DFT results

Formula  Symmetry  Case  Method  Remark  Result
InAl₃As₄  P4̄3m  Ni at the In position (Ni(In)), an ordered alloy  DD-RSH-CAM  may be too deep; less sure for a partly filled d or f shell; this method missed its lab check  transition level ε(-/0) measured from the VBM 0.22 eV; transition level ε(-/0) measured down from the CBM 2.03 eV
MgZn₇Se₈  F4̄3m  Ag at the Zn position (Ag(Zn)), an ordered alloy, on the 4b site with 4 Se neighbours at a mean 2.47 Å  HSE06  less sure for a partly filled d or f shell; the host's gap may be too narrow  transition level ε(-/0) measured from the VBM 0.57 eV; transition level ε(-/0) measured down from the CBM 1.92 eV
argutite (GeO₂)  -  Au at the Ge position (Au(Ge)), net spin 1 μB at charge 0 and 2 μB at charge -1  r2SCAN  this method missed its lab check  transition level ε(-/0) measured from the VBM 1.91 eV; transition level ε(-/0) measured down from the CBM 0.59 eV
YAl3N4  Cm  Nb on Al's site, an ordered alloy, on the 2a site with 4 N neighbours at a mean 1.95 Å  HSE06  less sure for a partly filled d or f shell; the host's gap may be too narrow  transition level ε(+/2+) measured from the VBM 2.43 eV; transition level ε(+/2+) measured down from the CBM 1.30 eV; transition level ε(0/+) measured from the VBM 2.87 eV; transition level ε(0/+) measured down from the CBM 0.86 eV